First-principles data

Formula  Symmetry  Functional  Energy of mixing from YSc2N3 and YIn2N3 in the Cmcm structure [meV/atom]
InScYN3  Amm2  DFT-PBE  25.34